Compound  Space group  Method  Volume [Å³/atom]
Sc₂Rh₃Ge₅  Cmc2₁, #36  r2SCAN  16